Computed values

Compound  Symmetry  Case  Method  Remark  Atomic spin population (Voronoi partitioning) [electrons]
C  Fd-3m, cubic  Cr_C, charge -1, spin 1/2, about D2d symmetry, nucleus: C with 4 C at 1.52 to 1.54 Å, 5.05 Å from the atom with the most spin, mean of 4 alike  r2SCAN on HSE06 geometries  -  0.001
HfO₂  Pca2₁, orthorhombic  C_O–Si_Hf, charge -1, spin 1/2, on the O site with 4 Hf at a mean 2.18 Å, about C1 symmetry, nucleus: Hf with 6 O at 2.04 to 2.35 Å and 1 C at 2.33 Å, 2.33 Å from the atom with the most spin  PBEsol on HSE06 geometries  this charge is never the stable one; the electron may be partly the host's own  0.039